crystal  system  theory  zero-point energy EZP [eV]
gaseous ZnMe(CH2tBu)  name: methyl(neopentyl)zinc  ωB97X-D3(BJ)  5.031